First-principles data

Calculations on K2Se2P2TeS (P1, No. 1) with HSE06 yield a calculated band gap of 2.07 eV.
With evGW0@r²SCAN, we obtain for Mg2CdZnTe4 (Pmm2, No. 25) (shear strain of +2.25% between the [010] and [100] directions) a calculated band gap of 2.81 eV.
Calculations on InGa3As4 (Pm, No. 6) (fixed InGa3P4 cell) with LDA yield a calculated band gap of 0.56 eV. Measurements on In0.25Ga0.75As (alloy, F-43m) find a band gap of 1.18 eV (film, strained on GaAs, optical measurement).
Calculations on Ti3Pt3Ge2Si (I-4m2, No. 119) with TASK yield a calculated band gap of 1.24 eV.